Calculated properties

Formula, Space group, Theory, Remark, Energy of mixing from Hf5ZrAl2N2 and Hf5ZrGa2N2 in the Cm structure [meV/atom]
Hf5ZrAlGaN2, Cm, GGA-PBE, doubtful: it includes the strain energy of another functional's geometry, -0.164